Computed values

At the DFT-r2SCAN level, sulfur impurity on a germanium site at a pure-edge Lomer dislocation in Ge [Fd$\bar{3}$m] (Burgers vector 1/2⟨110⟩, line along ⟨110⟩, glide plane (001), core structure: 5/7 ring, one defect per 16.1 Å of line) (remark: the crystal between the cell's cores is strongly sheared) shows a distance from S to its nearest atom (at the core, charge +2) of 2.38 Å, a Löwdin charge of S (at the core, charge +2) of 0.01 e, a distance of its best site from the core's centre (charge +2) of 4.5 Å and an excess Voronoi volume of its best site in the clean core (charge +2) of -10.7 %.

According to DFT-r2SCAN, In-core undissociated 60° dislocation with S on the P site, in InP [F$\bar{4}$3m] (Burgers vector 1/2⟨110⟩, line along ⟨110⟩, glide plane (111), core structure: glide set, with a 5/7 ring and a single period, one defect per 16.7 Å of line) has a distance from S to its nearest atom (at the core, charge +1) of 2.58 Å, a Löwdin charge of S (at the core, charge +1) of -0.27 e, a distance of its best site from the core's centre (charge +1) of 4.6 Å and an excess Voronoi volume of its best site in the clean core (charge +1) of -4.0 %.